Calculated properties

| crystal | space group | case | theory | remark | result |
|---|---|---|---|---|---|
| BaLu2O4 | Pnma | Lu on Ba's site, in the growth that favours it most | r2SCAN with HSE06 band edges | further charges may be stable | formation energy for E_F in the middle of the band gap -0.09 eV |
| Hg2CdS3 | No. 9 | (13-3) slab, top layer Hg2CdS3, then Hg2CdS3, from the bulk band edges | HSE | - | E_vac − E_CBM 5.36 eV |
| 2H-CuAlO2 | P63/mmc | Al on Cu's site | HSE | - | (-1/-2) level relative to the valence band maximum 3.41 eV; (-1/-2) level's depth below the conduction band minimum 0.09 eV |
| normal spinel dimagnesium titanate | - | H_{i} | HSE | further charges may be stable | (+1/-1) level relative to the valence band maximum 4.41 eV; (+1/-1) level's depth below the conduction band minimum 1.89 eV |
| GeAs2O4 | P2_1/c | erbium dopant on a germanium site, at the defect's most favorable μ limit | r2SCAN with HSE06 band edges | - | formation energy at the VBM for charge state +1 -0.82 eV; formation energy at the VBM for charge state 0 1.36 eV; formation energy at the VBM for charge state -1 3.71 eV |
| LaCo2As2 | I4/mmm | (103) surface, ending in Co over As | r²SCAN | - | outward relaxation of surface Co atoms relative to the slab center -0.54 Å |
| Sc2Ni | No. 227 | (110) slab, top layer a half-occupied layer of Ni, then 2 Sc and, on the other side, top layer a half-occupied layer of Ni, then Sc3Ni2 | r²SCAN | - | averaged surface energy E_surf 1.63 J/m^2; mean tensile surface stress averaged over in-plane directions 0.5 N/m |
| wurtzite gallium mononitride | - | Sc_{Ga}–F_{i} center | HSE | Sc_Ga–F_i(+1) can rearrange into a lower defect; Sc_Ga–F_i can rearrange into a lower defect; the host may rearrange around Sc_Ga–F_i(+1); shallow levels aren't counted | highest charge state in which the defect is stable 1 e |